Relaxed structures from a DFT study of Ge on Zn's site in ZnTe (F-43m)

They can include metastable forms and reference structures, such as a clean host or a free molecule. Learned potentials proposed many of the starting structures, and made any amorphous part.

A periodic cell (GeTe128Zn127), relaxed in HSE06:
256
Lattice="-12.2927 12.2927 12.2927 12.2927 -12.2927 12.2927 12.2927 12.2927 -12.2927" pbc="T T T"
Te 10.754 10.756 -7.685
Te 7.683 13.827 -7.681
Zn 9.175 9.222 -6.189
Te 10.638 7.564 -4.728
Te 4.609 7.681 -4.61
Te 7.679 10.756 -4.61
Te 4.608 13.829 -4.609
Zn 3.073 6.145 -3.073
Zn 9.176 6.103 -3.07
Zn 15.408 6.102 -3.076
Zn 6.143 9.219 -3.073
Ge 12.292 9.219 -3.073
Zn 3.073 12.292 -3.072
Zn 9.176 12.335 -3.075
Zn 6.126 15.384 -3.073
Te 1.534 1.535 -1.536
Te 7.681 1.535 -1.537
Te 13.829 1.536 -1.535
Te 4.608 4.608 -1.537
Te 10.754 4.607 -1.535
Te 16.932 4.579 -1.529
Te 1.538 7.685 -1.539
Te 7.679 7.681 -1.535
Te 4.609 10.756 -1.535
Te 1.536 13.828 -1.537
Te 7.652 13.859 -1.529
Te 4.597 16.914 -1.535
Te 1.532 19.978 -1.534
Te 13.947 7.564 -1.419
Te 10.637 10.874 -1.418
Zn -0.001 0 0.001
Zn 12.292 0 0.001
Zn 3.071 3.074 -0.002
Zn 9.218 3.07 0.001
Zn 15.369 3.065 0.005
Zn 6.143 6.145 0.001
Zn 12.289 6.103 0.043
Zn 3.073 9.219 0.001
Zn 9.176 9.216 0.043
Zn 6.138 12.296 0.005
Zn 3.07 15.367 -0.001
Zn -0.001 18.438 0.001
Te 1.536 -1.536 1.537
Te 13.827 -1.537 1.536
Te 19.974 -1.538 1.536
Te -1.537 1.537 1.536
Te 4.613 1.54 1.531
Te 10.756 1.535 1.538
Te 16.905 1.53 1.541
Te 1.537 4.621 1.525
Te 7.683 4.61 1.536
Te -1.538 7.683 1.536
Te 4.608 7.683 1.538
Te 10.754 7.681 1.539
Te 1.536 10.754 1.536
Te 4.603 13.832 1.541
Te 1.535 16.901 1.536
Te -1.538 19.974 1.538
Te 13.836 4.579 1.567
Te 7.652 10.763 1.567
Zn 12.292 -3.074 3.074
Zn 3.076 0.004 3.066
Zn 9.221 -0.002 3.072
Zn 15.364 -0.003 3.075
Zn 21.51 0 3.071
Zn -0.002 3.091 3.055
Zn 6.147 3.074 3.072
Zn 12.291 3.054 3.092
Zn 18.44 3.071 3.075
Zn -3.072 6.147 3.075
Zn 3.071 6.148 3.072
Zn 9.218 6.145 3.076
Zn 15.369 6.141 3.081
Zn -0.001 9.219 3.074
Zn 6.126 9.218 3.092
Zn 12.292 9.219 3.076
Zn -3.073 12.289 3.072
Zn 3.07 12.291 3.075
Zn 9.214 12.296 3.081
Zn 0 15.346 3.055
Zn 6.144 15.367 3.075
Zn 3.073 18.437 3.071
Zn -0.001 21.511 3.071
Te 7.683 -4.61 4.609
Te 13.828 -4.609 4.611
Te 4.639 -1.53 4.58
Te 10.755 -1.538 4.611
Te 16.9 -1.538 4.609
Te 7.688 1.54 4.606
Te 13.83 1.524 4.622
Te 1.543 1.566 4.58
Te -1.537 4.61 4.609
Te 4.613 4.615 4.606
Te 10.756 4.608 4.611
Te 16.905 4.605 4.616
Te -4.599 7.681 4.622
Te 1.534 7.682 4.611
Te 7.681 7.683 4.611
Te 13.829 7.681 4.61
Te -1.536 10.756 4.611
Te 4.597 10.757 4.622
Te 10.754 10.756 4.61
Te 1.535 13.827 4.609
Te 7.678 13.832 4.616
Te -1.545 16.871 4.58
Te 4.608 16.903 4.611
Te 1.537 19.974 4.608
Zn 6.148 -6.148 6.146
Zn 3.115 -3.077 6.104
Zn 9.218 -3.074 6.146
Zn 15.366 -3.074 6.147
Zn -0.005 0.042 6.104
Zn 6.153 0.004 6.143
Zn 18.435 0 6.146
Zn -3.075 3.075 6.146
Zn 3.076 3.08 6.142
Zn 9.221 3.074 6.148
Zn 15.364 3.071 6.149
Zn -6.146 6.147 6.149
Zn -0.001 6.145 6.146
Zn 6.147 6.148 6.148
Zn 12.292 6.145 6.146
Zn 9.218 9.219 6.146
Zn -6.149 12.289 6.148
Zn -0.001 12.293 6.146
Zn 6.144 12.291 6.149
Zn -3.079 15.358 6.143
Zn 3.073 15.362 6.146
Zn 0.002 18.395 6.104
Zn 12.293 -6.14 6.154
Zn 12.29 -0.008 6.154
Zn -3.067 9.22 6.154
Zn 3.065 9.217 6.154
Te 1.653 -1.42 7.566
Te 7.683 -7.684 7.684
Te 13.828 -7.683 7.685
Te 4.611 -4.612 7.682
Te 10.753 -4.607 7.687
Te 7.681 -1.536 7.683
Te 13.83 -1.54 7.687
Te -1.539 1.539 7.682
Te 10.755 1.535 7.685
Te 4.639 1.566 7.676
Te -4.612 4.61 7.684
Te 1.536 4.609 7.682
Te 7.694 4.621 7.682
Te 13.827 4.61 7.683
Te -7.685 7.683 7.683
Te -1.534 7.68 7.686
Te 4.608 7.682 7.685
Te 10.758 7.685 7.681
Te -4.61 10.756 7.684
Te 1.532 10.757 7.686
Te 7.683 10.754 7.683
Te 13.825 10.752 7.681
Te -1.538 13.829 7.682
Te 4.61 13.828 7.684
Te -4.641 16.872 7.676
Te 1.537 16.899 7.682
Zn 12.292 -9.22 9.22
Zn 9.218 -6.147 9.22
Zn 6.147 -3.074 9.22
Zn 12.292 -3.074 9.22
Zn 3.115 0.042 9.224
Zn 9.218 0 9.22
Zn -0.001 3.075 9.22
Zn 6.164 3.091 9.221
Zn 12.292 3.072 9.22
Zn -3.074 6.145 9.22
Zn 3.072 6.145 9.22
Zn 9.226 6.153 9.222
Zn 15.357 6.153 9.218
Zn -6.147 9.219 9.22
Zn -0.001 9.219 9.22
Zn 6.145 9.219 9.22
Zn 12.292 9.219 9.22
Zn -3.074 12.293 9.22
Zn 3.072 12.293 9.22
Zn 9.226 12.285 9.218
Zn -6.166 15.346 9.221
Zn 6.164 15.346 9.219
Zn -0.001 15.363 9.22
Te 10.755 -7.683 10.755
Te 7.681 -4.611 10.757
Te 4.611 -1.536 10.758
Te 10.753 -1.54 10.753
Te 1.537 1.538 10.758
Te 7.683 1.537 10.756
Te -1.538 4.609 10.757
Te 4.61 4.61 10.756
Te 10.756 4.61 10.757
Te -4.61 7.682 10.755
Te 1.532 7.68 10.753
Te 7.683 7.683 10.757
Te -7.685 10.754 10.757
Te -1.535 10.757 10.753
Te 4.608 10.756 10.755
Te 10.758 10.752 10.759
Te 7.694 13.817 10.758
Zn 9.221 -9.222 12.292
Zn 6.153 -6.151 12.297
Zn 12.29 -6.14 12.286
Zn 3.115 -3.071 12.336
Zn 9.218 -3.074 12.293
Zn 0.002 0.042 12.336
Zn 6.148 0 12.294
Zn 12.293 -0.008 12.286
Zn -3.079 3.08 12.297
Zn 3.073 3.075 12.294
Zn 9.219 3.071 12.291
Zn -6.149 6.148 12.292
Zn -0.001 6.145 12.293
Zn 6.144 6.147 12.291
Zn -9.22 9.219 12.294
Zn -3.067 9.217 12.286
Zn 3.065 9.22 12.286
Zn 9.218 9.219 12.294
Zn -6.146 12.291 12.29
Zn 6.147 12.289 12.292
Te 7.688 -7.688 13.834
Te 1.537 -1.536 13.832
Te 7.683 -1.538 13.831
Te 4.607 1.535 13.828
Te 10.754 1.524 13.818
Te -4.615 4.615 13.833
Te 1.535 4.61 13.831
Te 7.678 4.605 13.824
Te -7.683 7.683 13.829
Te -1.536 7.682 13.829
Te 4.597 7.681 13.818
Te -4.599 10.757 13.818
Te 4.639 -4.618 13.86
Te -1.545 1.566 13.86
Zn -6.128 9.218 15.347
Zn 6.126 9.22 15.347
Zn 6.164 -3.073 15.385
Zn 3.073 0 15.369
Zn 0 3.092 15.385
Zn 6.144 3.071 15.365
Zn -3.073 6.148 15.368
Zn 3.07 6.147 15.365
Zn 9.214 6.141 15.359
Te 4.609 -1.538 16.904
Te 1.535 1.537 16.904
Te 7.678 1.53 16.899
Te -1.539 4.621 16.915
Te 4.603 4.605 16.899
Te 7.652 7.675 16.873
Zn 3.072 -3.074 18.439
Zn -0.001 0 18.439
Zn -3.073 3.074 18.442
Zn 3.07 3.071 18.44
Zn 6.138 6.141 18.435
Te -1.536 1.535 19.976
Te 4.597 1.524 19.975
Zn 3.065 -0.008 21.514

A periodic cell (GeTe128Zn127, charge +2), relaxed in DD-r2SCAN (12.7% exact exchange):
256
Lattice="-12.2229 12.2229 12.2229 12.2229 -12.2229 12.2229 12.2229 12.2229 -12.2229" pbc="T T T"
Zn 12.139 9.119 -9.119
Zn 9.119 12.14 -9.119
Te 13.753 7.653 -7.653
Te 7.652 13.753 -7.653
Te 7.632 7.632 -7.633
Te 10.691 10.692 -7.608
Zn 6.101 6.102 -6.102
Zn 12.213 6.112 -6.112
Zn 9.144 9.145 -6.082
Zn 6.111 12.214 -6.112
Te 7.634 4.579 -4.579
Te 13.75 4.591 -4.591
Te 4.578 7.635 -4.579
Te 10.694 7.635 -4.577
Te 7.634 10.695 -4.577
Te 4.59 13.75 -4.591
Zn 12.221 3.06 -3.061
Zn 18.304 3.078 -3.078
Zn 15.271 6.118 -3.059
Zn 3.06 12.222 -3.061
Zn 6.117 15.271 -3.059
Zn 3.078 18.305 -3.078
Zn 6.123 3.049 -3.049
Zn 3.049 6.124 -3.049
Zn 9.163 6.105 -3.049
Zn 6.104 9.164 -3.049
Zn 12.217 9.164 -3.043
Zn 9.163 12.218 -3.044
Te 1.519 1.519 -1.519
Te 7.651 1.529 -1.529
Te 13.745 1.531 -1.531
Te 19.83 1.531 -1.531
Te 4.569 4.57 -1.531
Te 10.697 4.584 -1.528
Te 16.799 4.588 -1.528
Te 7.631 7.632 -1.528
Te 13.75 7.639 -1.526
Te 1.528 7.652 -1.529
Te 4.583 10.697 -1.528
Te 10.692 10.692 -1.523
Te 1.53 13.746 -1.531
Te 7.638 13.751 -1.526
Te 4.587 16.8 -1.528
Te 1.53 19.831 -1.531
Ge -0.001 0 0
Zn 6.153 0 0
Zn 12.222 0 0
Zn 18.292 0 0
Zn 9.179 3.059 0.005
Zn 15.266 3.059 -0.005
Zn 6.11 6.111 0.009
Zn 12.222 6.112 0
Zn -0.001 6.154 0
Zn 3.058 9.18 0.005
Zn 9.162 9.163 0.001
Zn -0.001 12.223 0
Zn 6.111 12.223 0
Zn 3.059 15.266 -0.005
Zn -0.001 18.292 0
Zn 3.103 3.104 0.083
Te 1.519 -1.519 1.519
Te 7.651 -1.529 1.529
Te 13.745 -1.53 1.53
Te 19.83 -1.531 1.531
Te -1.52 1.519 1.519
Te 4.614 1.531 1.531
Te 10.699 1.531 1.53
Te 16.793 1.529 1.529
Te 1.53 4.615 1.531
Te 7.645 4.588 1.528
Te 13.748 4.584 1.528
Te 4.587 7.646 1.528
Te 10.694 7.639 1.525
Te -1.53 7.652 1.529
Te 1.53 10.7 1.53
Te 7.638 10.695 1.525
Te -1.531 13.746 1.53
Te 4.583 13.748 1.528
Te 1.528 16.794 1.529
Te -1.532 19.831 1.531
Zn 6.123 -3.049 3.049
Zn 18.322 3.049 3.049
Zn -3.05 6.124 3.049
Zn 15.281 6.105 3.048
Zn 12.227 9.164 3.043
Zn 9.163 12.228 3.043
Zn 6.104 15.282 3.048
Zn 3.049 18.322 3.049
Zn 12.221 -3.06 3.06
Zn 18.304 -3.078 3.078
Zn 9.179 0.005 3.059
Zn 15.266 -0.005 3.059
Zn 3.103 0.083 3.103
Zn 0.082 3.104 3.103
Zn 6.14 3.078 3.078
Zn 12.223 3.06 3.06
Zn 3.078 6.141 3.078
Zn 9.174 6.118 3.059
Zn 0.004 9.18 3.059
Zn 6.117 9.174 3.059
Zn -3.061 12.222 3.06
Zn 3.06 12.224 3.06
Zn -0.006 15.266 3.059
Zn -3.079 18.305 3.078
Te 7.634 -4.579 4.579
Te 13.75 -4.591 4.591
Te 4.569 -1.53 4.57
Te 10.697 -1.528 4.584
Te 16.799 -1.528 4.588
Te 1.53 1.531 4.615
Te 7.645 1.528 4.588
Te 13.748 1.528 4.584
Te -1.531 4.57 4.57
Te 4.59 4.591 4.59
Te 10.695 4.591 4.591
Te 16.81 4.579 4.579
Te -4.58 7.635 4.579
Te 1.527 7.646 4.588
Te 7.643 7.644 4.588
Te 13.75 7.635 4.577
Te -1.529 10.697 4.584
Te 4.59 10.696 4.591
Te 10.693 10.694 4.571
Te 1.527 13.748 4.584
Te -4.591 13.75 4.591
Te 7.634 13.751 4.577
Te -1.529 16.8 4.588
Te 4.579 16.811 4.579
Zn 6.101 -6.102 6.102
Zn 12.213 -6.112 6.112
Zn 15.271 -3.059 6.118
Zn 3.049 -3.049 6.123
Zn 9.163 -3.048 6.105
Zn 6.11 0.009 6.111
Zn 12.222 0 6.111
Zn -3.05 3.049 6.123
Zn 15.281 3.049 6.105
Zn 3.078 3.078 6.14
Zn 9.174 3.059 6.118
Zn -6.103 6.102 6.102
Zn 0.009 6.111 6.111
Zn 6.12 6.121 6.121
Zn 12.231 6.112 6.112
Zn -3.049 9.164 6.105
Zn 3.058 9.174 6.118
Zn 9.173 9.174 6.099
Zn -6.113 12.214 6.112
Zn -0.001 12.223 6.111
Zn 6.111 12.232 6.112
Zn -3.06 15.271 6.118
Zn 3.048 15.282 6.105
Zn -0.001 0 6.153
Te 7.632 -7.632 7.632
Te 4.579 -4.579 7.635
Te 10.694 -4.577 7.635
Te 7.631 -1.527 7.632
Te 13.75 -1.525 7.639
Te 4.587 1.528 7.646
Te 10.694 1.526 7.639
Te -4.58 4.579 7.635
Te 1.527 4.588 7.646
Te 7.643 4.588 7.644
Te 13.75 4.577 7.635
Te -7.633 7.632 7.632
Te -1.528 7.632 7.632
Te 4.587 7.644 7.643
Te -4.578 10.695 7.635
Te 1.525 10.695 7.639
Te -1.526 13.751 7.639
Te 4.576 13.751 7.635
Te 13.753 -7.653 7.653
Te 1.528 -1.529 7.652
Te -1.53 1.529 7.652
Te 10.692 7.653 7.653
Te 7.652 10.692 7.653
Te -7.654 13.753 7.653
Zn 12.139 -9.119 9.119
Zn 9.144 -6.082 9.144
Zn -6.083 9.145 9.144
Zn 12.305 9.119 9.119
Zn -9.12 12.14 9.119
Zn 9.119 12.306 9.119
Zn 6.104 -3.048 9.164
Zn 12.217 -3.043 9.163
Zn 3.059 0.005 9.179
Zn 9.162 0.001 9.162
Zn 12.227 3.043 9.163
Zn 0.004 3.059 9.179
Zn 6.117 3.059 9.174
Zn -3.049 6.105 9.164
Zn 3.058 6.118 9.174
Zn 9.173 6.1 9.173
Zn 0 9.163 9.162
Zn 6.099 9.174 9.173
Zn -3.044 12.218 9.163
Zn 3.043 12.228 9.164
Te 10.691 -7.608 10.692
Te 7.634 -4.577 10.695
Te 4.583 -1.528 10.697
Te 10.692 -1.523 10.692
Te 1.53 1.531 10.699
Te 7.638 1.526 10.695
Te -1.529 4.584 10.697
Te 4.59 4.591 10.695
Te 10.693 4.571 10.694
Te -4.578 7.635 10.695
Te 1.525 7.639 10.695
Te 7.652 7.653 10.692
Te -7.609 10.692 10.692
Te -1.524 10.692 10.692
Te 4.57 10.694 10.694
Te 10.703 10.704 10.703
Zn 9.119 -9.119 12.139
Zn -9.12 9.119 12.14
Zn 6.111 -6.112 12.213
Zn 3.06 -3.06 12.222
Zn 9.163 -3.043 12.218
Zn -0.001 0 12.223
Zn 6.111 0 12.223
Zn 9.163 3.043 12.228
Zn -3.061 3.06 12.222
Zn 3.06 3.06 12.224
Zn -6.113 6.112 12.213
Zn -0.001 6.112 12.223
Zn 6.111 6.112 12.232
Zn -3.044 9.164 12.218
Zn 3.043 9.164 12.228
Zn 9.118 9.119 12.306
Te 1.53 -1.531 13.746
Te -1.531 1.531 13.746
Te 4.583 1.528 13.748
Te 1.527 4.584 13.748
Te 7.652 -7.653 13.753
Te 4.59 -4.591 13.75
Te 7.638 -1.525 13.751
Te -4.591 4.591 13.75
Te 7.634 4.577 13.751
Te -1.526 7.639 13.751
Te 4.576 7.635 13.751
Te -7.654 7.653 13.753
Zn 6.117 -3.059 15.271
Zn 3.059 -0.005 15.266
Zn 6.104 3.049 15.282
Zn -0.006 3.059 15.266
Zn -3.06 6.118 15.271
Zn 3.048 6.105 15.282
Te 4.587 -1.528 16.8
Te 1.528 1.529 16.793
Te -1.529 4.588 16.8
Te 4.579 4.579 16.811
Zn 3.078 -3.078 18.305
Zn -0.001 0 18.292
Zn 3.049 3.049 18.322
Zn -3.079 3.078 18.305
Te 1.53 -1.531 19.831
Te -1.532 1.531 19.831

A periodic cell (GeTe128Zn127, charge +1, net moment 1 μB), relaxed in DD-r2SCAN (12.7% exact exchange):
256
Lattice="-12.2229 12.2229 12.2229 12.2229 -12.2229 12.2229 12.2229 12.2229 -12.2229" pbc="T T T"
Zn 12.221 12.222 -12.221
Zn 12.224 9.173 -9.164
Zn 9.167 12.223 -9.166
Te 7.638 7.645 -7.638
Te 13.752 7.643 -7.639
Te 10.694 10.696 -7.639
Te 7.639 13.75 -7.639
Zn 6.112 6.121 -6.112
Zn 12.233 6.126 -6.1
Zn 9.169 9.173 -6.109
Zn 6.112 12.222 -6.112
Zn 9.164 15.273 -6.109
Zn 6.1 18.319 -6.1
Te 7.634 4.591 -4.575
Te 13.753 4.586 -4.58
Te 4.583 7.64 -4.583
Te 10.694 7.643 -4.581
Te 7.639 10.696 -4.583
Te 13.748 10.695 -4.585
Te 4.585 13.751 -4.585
Te 7.639 16.803 -4.581
Te 4.58 19.86 -4.58
Zn 18.338 3.056 -3.053
Zn 3.059 6.108 -3.059
Zn 15.282 6.115 -3.051
Zn 6.115 9.167 -3.057
Zn 12.223 9.171 -3.053
Zn 3.064 12.218 -3.064
Zn 9.167 12.223 -3.055
Zn 6.11 15.275 -3.053
Zn 3.051 18.331 -3.051
Zn 6.112 3.055 -3.045
Zn 12.233 3.067 -3.04
Zn 9.172 6.12 -3.047
Te 1.525 1.528 -1.525
Te 7.638 1.529 -1.521
Te 13.752 1.528 -1.524
Te 19.862 1.527 -1.527
Te 4.583 4.583 -1.526
Te 10.694 4.586 -1.524
Te 16.806 4.583 -1.527
Te 1.53 7.637 -1.53
Te 7.638 7.641 -1.525
Te 13.749 7.639 -1.527
Te 4.587 10.695 -1.529
Te 10.693 10.696 -1.527
Te 1.535 13.755 -1.535
Te 7.64 13.75 -1.527
Te 4.584 16.806 -1.527
Te 1.527 19.863 -1.527
Zn 6.109 -0.002 0.006
Zn 12.224 0.002 0.006
Zn 18.335 0.001 0.002
Zn 3.057 3.052 0
Zn 9.169 3.057 0.006
Zn 15.28 3.056 0.005
Zn 21.392 3.05 -0.001
Zn 0.01 6.097 -0.01
Zn 6.115 6.109 0
Zn 12.223 6.114 0.005
Zn 18.335 6.102 0.002
Zn 3.07 9.156 -0.01
Zn 9.168 9.168 0.002
Zn 15.268 9.168 0.002
Zn 0.042 12.182 -0.042
Zn 6.116 12.221 -0.001
Zn 12.217 12.225 -0.001
Zn 3.065 15.278 0.002
Zn 9.165 15.278 0.002
Zn -0.002 18.344 0.002
Zn 6.11 18.332 0.005
Zn 3.053 21.39 0.005
Te 1.527 -1.527 1.529
Te 7.639 -1.528 1.53
Te 13.75 -1.527 1.53
Te 19.862 -1.526 1.529
Te -1.529 1.527 1.529
Te 4.583 1.527 1.53
Te 10.694 1.528 1.53
Te 16.806 1.527 1.529
Te 1.529 4.58 1.529
Te 7.639 4.584 1.53
Te 13.748 4.582 1.528
Te 19.861 4.578 1.528
Te -1.527 7.624 1.527
Te 4.587 7.637 1.529
Te 10.693 7.639 1.529
Te 16.798 7.632 1.524
Te 1.543 10.693 1.527
Te 7.64 10.695 1.529
Te 13.744 10.694 1.528
Te -1.468 13.811 1.468
Te 4.589 13.752 1.528
Te 1.535 16.814 1.524
Te -1.528 19.868 1.528
Zn 0.042 9.125 3.016
Zn 6.112 -3.055 3.058
Zn 12.221 -3.054 3.055
Zn 18.332 -3.05 3.054
Zn 3.055 0 3.056
Zn 9.166 0 3.056
Zn 15.278 0 3.057
Zn 0.001 3.05 3.054
Zn 6.112 3.055 3.055
Zn 12.221 3.055 3.058
Zn 18.332 3.05 3.059
Zn -3.056 6.09 3.056
Zn 3.064 6.103 3.051
Zn 9.167 6.111 3.056
Zn 15.269 6.103 3.062
Zn 6.116 9.165 3.054
Zn 12.217 9.165 3.059
Ge -3.056 12.223 3.056
Zn 3.076 12.223 3.056
Zn 9.167 12.223 3.056
Zn 0.042 15.321 3.097
Zn 6.116 15.28 3.059
Zn 3.064 18.343 3.062
Zn -3.056 18.355 3.056
Te 7.639 -4.583 4.583
Te 13.748 -4.582 4.585
Te 4.583 -1.527 4.583
Te 10.694 -1.528 4.583
Te 16.806 -1.527 4.584
Te 1.527 1.527 4.584
Te 7.639 1.528 4.583
Te 13.75 1.528 4.583
Te -1.528 4.578 4.585
Te 4.585 4.582 4.585
Te 10.694 4.584 4.583
Te 16.804 4.58 4.584
Te -4.586 7.624 4.586
Te 1.535 7.631 4.589
Te 7.64 7.639 4.584
Te 13.747 7.637 4.584
Te -1.468 10.635 4.645
Te 4.589 10.694 4.585
Te 10.693 10.695 4.584
Te -4.644 13.811 4.644
Te 1.543 13.753 4.586
Te 7.64 13.751 4.584
Te -1.527 16.822 4.586
Te 4.587 16.809 4.584
Zn 6.115 -6.109 6.113
Zn 3.057 -3.052 6.113
Zn 9.169 -3.057 6.107
Zn 15.28 -3.056 6.108
Zn -0.002 0.001 6.111
Zn 6.109 0.002 6.107
Zn 12.224 -0.002 6.107
Zn 3.053 3.056 6.108
Zn 9.164 3.057 6.107
Zn 15.276 3.052 6.113
Zn -0.002 6.102 6.111
Zn 6.11 6.114 6.108
Zn 12.218 6.109 6.113
Zn 3.065 9.168 6.111
Zn 9.165 9.168 6.111
Zn 15.263 9.156 6.123
Zn 6.116 12.225 6.114
Zn 12.217 12.221 6.114
Zn 3.07 15.29 6.123
Zn -3.097 9.125 6.155
Zn -6.155 12.182 6.155
Zn 0.042 12.264 6.155
Zn -3.016 15.321 6.155
Te 13.749 -7.639 7.64
Te 4.583 -4.583 7.639
Te 10.694 -4.586 7.636
Te 7.638 -1.529 7.634
Te 13.752 -1.528 7.636
Te -1.529 1.527 7.64
Te 4.581 1.528 7.636
Te 10.695 1.529 7.634
Te 1.527 4.583 7.64
Te 7.639 4.586 7.637
Te 13.75 4.583 7.639
Te -1.524 7.632 7.648
Te 4.584 7.639 7.64
Te 10.695 7.641 7.638
Te 1.535 10.69 7.648
Te 7.64 10.695 7.64
Te 13.747 10.695 7.642
Te -7.648 13.755 7.648
Te 4.587 13.751 7.642
Te 7.638 16.804 7.638
Te -4.586 10.693 7.655
Te -1.527 13.753 7.656
Zn 9.166 0 9.147
Zn 9.172 -6.12 9.159
Zn 6.112 -3.055 9.158
Zn 12.233 -3.067 9.153
Zn 3.047 0.005 9.159
Zn -0.005 3.056 9.166
Zn 6.1 3.067 9.153
Zn 12.221 3.055 9.158
Zn -3.062 6.103 9.176
Zn 3.051 6.115 9.164
Zn 9.161 6.12 9.159
Zn -6.123 9.156 9.183
Zn -0.002 9.168 9.178
Zn 6.11 9.171 9.166
Zn 12.218 9.167 9.17
Zn -9.176 12.218 9.176
Zn -3.056 12.223 9.189
Zn 3.064 12.228 9.176
Zn 9.167 12.223 9.168
Te 10.694 -7.643 10.694
Te 7.634 -4.591 10.688
Te 4.575 -1.533 10.688
Te 10.696 -1.53 10.68
Te 1.524 1.528 10.694
Te 7.637 1.53 10.68
Te -1.528 4.582 10.698
Te 4.58 4.586 10.693
Te 10.699 4.591 10.688
Te -4.584 7.637 10.699
Te 1.527 7.64 10.697
Te 7.639 7.643 10.694
Te -7.642 10.695 10.699
Te -1.528 10.694 10.702
Te 4.585 10.695 10.698
Te 10.694 10.696 10.696
Zn 9.207 -3.098 12.181
Zn 6.068 0.041 12.181
Zn 3.04 3.067 12.212
Zn 9.126 3.098 12.181
Zn -0.005 6.114 12.223
Zn 6.1 6.127 12.212
Zn -3.059 9.165 12.229
Zn 3.053 9.171 12.223
Zn 9.164 9.173 12.222
Te 7.578 -1.588 13.691
Te 4.567 1.53 13.749
Te 7.637 4.599 13.749
Te -1.53 1.528 13.752
Te -4.583 4.584 13.752
Te 1.524 4.586 13.752
Te -7.638 7.641 13.751
Te -1.529 7.639 13.752
Te 4.581 7.643 13.752
Zn 6.068 3.098 15.239
Zn 6.068 -3.098 15.32
Zn 3.034 0 15.279
Zn -0.006 3.058 15.277
Zn -3.056 6.111 15.279
Zn 3.047 6.12 15.274
Te 4.567 -1.53 16.809
Te 1.521 1.529 16.808
Te -1.53 4.584 16.807
Te 4.575 4.591 16.812
Zn -3.055 3.055 18.334
Zn 3.045 3.055 18.334
Zn 0 6.109 18.331
Te -1.529 1.527 19.863
Zn 0 3.052 21.388
